Computed values

* a-SiO<sub>2</sub> with a surface OH coverage of 4.1 per nm², reaction O-H* + HfI4 → O-HfI3* + HI at a full inhibitor layer of acetic acid (bound by AcOH + OH* → C2H3O2* + H2O; 3.4 per nm²), less one molecule per cell,, lateral cell area: 1.45 nm²: optB88-vdW//r2SCAN+rVV10 (remark: not checked against measurements; one patch of a glass that a learned potential made; the slab has a lower form) adsorbed-product state energy with respect to the isolated reactants -1.26 eV
* thermal ALD of CoSi2 on Si-terminated CoSi2(111) from Co(Me-amd)2, then Si2H6, doses: 10 Pa for 2 s then 100 Pa for 10 s, with 5 s purges, Me-amd: N,N'-dimethylacetamidinate: a mean-field microkinetic model on rev-vdW-DF2 (worse than guessing on published processes) (remark: this model missed its lab check; growth from the precursor alone may be false; the precursor already loosens a ligand as it lands; the model has no sink for the precursor's carbon, so any that stays limits growth; no sign that the precursor is stable; rests on which adsorbates are assumed to crowd each other; the precursor may go on decomposing, so the real window may end far lower; the film may be impure; a dose's limit may be the assumed depth at some temperatures) upper bound of the ALD temperature window, 50–400 °C scan 300 °C
* Ge (Fd-3m) with P on 1.56% of the Ge sites (6.8×10²⁰ cm⁻³), periodic array of neutral dopants, at the undoped r2SCAN lattice, no spin-orbit coupling, conduction band edge taken at L: r2SCAN (remark: not checked against measurements) valence-band shift ΔE<sub>v</sub> relative to the undoped crystal, aligned at the host cores -0.067 eV, spectral weight retained by the valence band edge 98 %, atom-projected weight of P at the valence band edge E<sub>V</sub> 1.2 %, shift of the conduction band minimum on doping, referenced to the host atomic cores -0.093 eV, remaining spectral weight at the bottom of the conduction band 96 %, P-projected weight of the conduction-band edge 2.1 %
* ZrO<sub>2</sub> (polar orthorhombic, Pca2_1) co-doped with Gd on 3.12% and Sc on 3.12% of cation sites, with charge-compensating vacancies on 1.56% of the O sublattice, fully relaxed, one Zr<sub>30</sub>GdScO<sub>63</sub> SQS, lowest unconstrained polarization switching pathway found for 32 f.u.: PBEsol (remark: not checked against measurements) energy barrier for polarization reversal 27.1 meV per formula unit